| Formula | Symmetry | Functional | Result |
|---|---|---|---|
| orthorhombic Ni4Sn | Imma | r2SCAN | electrons per atom (filled shells, Ni 3d) 8.9; band centre from the Fermi level (filled shells, Ni 3d) -2.00 eV; electrons per atom (filled shells, Sn 5s) 1.5; band centre from the Fermi level (filled shells, Sn 5s) -8.68 eV; electrons per atom (filled shells, Sn 5p) 3.1; band centre from the Fermi level (filled shells, Sn 5p) -4.54 eV |
| tetragonal Cs2SnBr2F4 | I4/mmm | r²SCAN+rVV10 | electrons per atom (filled shells, Br 4p) 5.4; band centre from the valence band top (filled shells, Br 4p) -0.66 eV; electrons per atom (filled shells, F 2p) 5.7; band centre from the valence band top (filled shells, F 2p) -2.74 eV |
| monoclinic Hf2W3Si4 | P21/c | r2SCAN | electrons per atom (filled shells, Hf 5d) 3.2; band centre from the Fermi level (filled shells, Hf 5d) -3.44 eV; electrons per atom (filled shells, W 5d) 5.3; band centre from the Fermi level (filled shells, W 5d) -3.38 eV; electrons per atom (filled shells, Si 3p) 2.8; band centre from the Fermi level (filled shells, Si 3p) -4.74 eV |
| Ba3LaInW2O12 | R3m | r2SCAN | electrons per atom (filled shells, Ba 5p) 5.9; band centre from the valence band top (filled shells, Ba 5p) -10.19 eV; electrons per atom (filled shells, La 5d) 1.1; band centre from the valence band top (filled shells, La 5d) -2.83 eV; electrons per atom (filled shells, La 4f) 0.2; band centre from the valence band top (filled shells, La 4f) -1.79 eV |
| orthorhombic MgTa5Ru6 | Immm | r2SCAN | electrons per atom (filled shells, Ta 5d) 3.8; band centre from the Fermi level (filled shells, Ta 5d) -3.85 eV; electrons per atom (filled shells, Ru 4d) 7.4; band centre from the Fermi level (filled shells, Ru 4d) -3.66 eV |
| tetragonal IrPt | P4/nmm | r2SCAN | electrons per atom (filled shells, Ir 5d) 7.8; band centre from the Fermi level (filled shells, Ir 5d) -4.00 eV; electrons per atom (filled shells, Pt 5d) 8.9; band centre from the Fermi level (filled shells, Pt 5d) -3.73 eV |
| orthorhombic Li2AgPS4 | Pmn21 | r2SCAN | electrons per atom (filled shells, Ag 4d) 9.9; band centre from the valence band top (filled shells, Ag 4d) -2.57 eV; electrons per atom (filled shells, P 3p) 2.8; electrons per atom (filled shells, S 3p) 4.8; band centre from the valence band top (filled shells, S 3p) -2.40 eV |
| paraelectric KH2AsO4 | - | r2SCAN | electrons per atom (filled shells, K 3p) 6.0; band centre from the valence band top (filled shells, K 3p) -10.26 eV; electrons per atom (filled shells, H 1s) 0.4; band centre from the valence band top (filled shells, H 1s) -6.06 eV; electrons per atom (filled shells, As 4s) 0.6; band centre from the valence band top (filled shells, As 4s) -8.13 eV |
| trigonal Ti8C3P2N3 | P-3m1 | r2SCAN | electrons per atom (filled shells, N 2p) 4.2; band centre from the Fermi level (filled shells, N 2p) -5.33 eV |
| monoclinic Tl3Pu2VS6 | C2/m | r2SCAN | electrons per atom (filled shells, Tl 6s) 1.8; band centre from the Fermi level (filled shells, Tl 6s) -5.14 eV; electrons per atom (filled shells, Tl 6p) 0.9; electrons per atom (filled shells, Pu 6d) 2.1; electrons per atom (filled shells, Pu 5f) 5.3; band centre from the Fermi level (filled shells, Pu 5f) -0.82 eV |
| monoclinic YAuZn11 | C2/m | r2SCAN | electrons per atom (filled shells, Y 4d) 3.0; band centre from the Fermi level (filled shells, Y 4d) -2.06 eV; electrons per atom (filled shells, Au 5d) 9.7; band centre from the Fermi level (filled shells, Au 5d) -5.51 eV; electrons per atom (filled shells, Zn 3d) 10; band centre from the Fermi level (filled shells, Zn 3d) -7.70 eV |
| tetragonal ScAgGa2 | P4/mmm | r2SCAN | electrons per atom (filled shells, Sc 3d) 2.0; band centre from the Fermi level (filled shells, Sc 3d) -1.79 eV; electrons per atom (filled shells, Ag 4d) 9.7; band centre from the Fermi level (filled shells, Ag 4d) -5.23 eV; electrons per atom (filled shells, Ga 4s) 1.2; band centre from the Fermi level (filled shells, Ga 4s) -6.14 eV |
| Cs3KPo2O6 | P-3m1 | r²SCAN+rVV10 | electrons per atom (filled shells, O 2p) 5.1; band centre from the valence band top (filled shells, O 2p) -1.05 eV |
| orthorhombic Pd2Tl | Pnma | r2SCAN | electrons per atom (filled shells, Pd 4d) 9.4; band centre from the Fermi level (filled shells, Pd 4d) -2.56 eV; electrons per atom (filled shells, Tl 6s) 1.3; band centre from the Fermi level (filled shells, Tl 6s) -7.10 eV; electrons per atom (filled shells, Tl 6p) 1.8; band centre from the Fermi level (filled shells, Tl 6p) -3.44 eV |
| tetragonal Ba2Cu3AgAs4 | P-4m2 | r2SCAN | electrons per atom (filled shells, Ba 5p) 6.0; band centre from the Fermi level (filled shells, Ba 5p) -13.17 eV; electrons per atom (filled shells, Cu 3d) 9.7; band centre from the Fermi level (filled shells, Cu 3d) -2.84 eV; electrons per atom (filled shells, Ag 4d) 9.8; band centre from the Fermi level (filled shells, Ag 4d) -4.79 eV |
| Sc6IrIn5 | Immm | r2SCAN | electrons per atom (filled shells, Sc 3d) 1.9; band centre from the Fermi level (filled shells, Sc 3d) -1.82 eV; electrons per atom (filled shells, Ir 5d) 8.0; band centre from the Fermi level (filled shells, Ir 5d) -2.92 eV; electrons per atom (filled shells, In 5s) 1.1; band centre from the Fermi level (filled shells, In 5s) -6.05 eV |
| monoclinic Y6Ge2PS3 | C2/m | r2SCAN | electrons per atom (filled shells, Y 4d) 2.0; electrons per atom (filled shells, Ge 4s) 1.3; band centre from the Fermi level (filled shells, Ge 4s) -8.21 eV; electrons per atom (filled shells, Ge 4p) 3.2; band centre from the Fermi level (filled shells, Ge 4p) -1.71 eV; electrons per atom (filled shells, P 3p) 4.0 |
| rhombohedral Lu2(CN2)3 | R-3c | r2SCAN | electrons per atom (filled shells, N 2p) 3.9; band centre from the valence band top (filled shells, N 2p) -3.10 eV |
| orthorhombic Cs3HgCl5 | Pnma | r²SCAN+rVV10 | electrons per atom (filled shells, Cs 5p) 6.0; band centre from the valence band top (filled shells, Cs 5p) -6.19 eV; electrons per atom (filled shells, Hg 5d) 10; band centre from the valence band top (filled shells, Hg 5d) -5.29 eV; electrons per atom (filled shells, Cl 3p) 5.7; band centre from the valence band top (filled shells, Cl 3p) -1.03 eV |
| monoclinic LiPdF4 | P21/c | r2SCAN | electrons per atom (filled shells, Pd 4d) 7.9; band centre from the valence band top (filled shells, Pd 4d) -2.77 eV; electrons per atom (filled shells, F 2p) 5.6; band centre from the valence band top (filled shells, F 2p) -3.66 eV |
| tetragonal Sc3TiPt12 | P4/mmm | r2SCAN | electrons per atom (filled shells, Sc 3d) 1.9; band centre from the Fermi level (filled shells, Sc 3d) -3.15 eV; electrons per atom (filled shells, Ti 3d) 2.7; band centre from the Fermi level (filled shells, Ti 3d) -3.02 eV; electrons per atom (filled shells, Pt 5d) 8.9; band centre from the Fermi level (filled shells, Pt 5d) -3.50 eV |
| triclinic RaV2(P2O7)2 | P-1 | r²SCAN+U | electrons per atom (filled shells, V 3d) 3.0; band centre from the valence band top (filled shells, V 3d) -2.37 eV; electrons per atom (filled shells, P 3p) 1.1; band centre from the valence band top (filled shells, P 3p) -7.05 eV; electrons per atom (filled shells, O 2p) 5.0; band centre from the valence band top (filled shells, O 2p) -4.66 eV |
| triclinic Ca5TiSn4(BO3)10 | P-1 | r2SCAN | electrons per atom (filled shells, B 2p) 1.0; band centre from the valence band top (filled shells, B 2p) -4.18 eV; electrons per atom (filled shells, O 2p) 5.0; band centre from the valence band top (filled shells, O 2p) -2.52 eV |
| KZnCrCl6 | P-31c | r²SCAN+U+rVV10 | electrons per atom (filled shells, Cl 3p) 5.6; band centre from the valence band top (filled shells, Cl 3p) -1.70 eV |